DFT results

DFT (PBEsol) predicts that Mg2Sc2Zr (space group I4/mmm) has a bulk modulus of 55 GPa.
DFT (PBEsol) gives MgAgSeSO₆ (space group Cm) a bulk modulus of 53 GPa.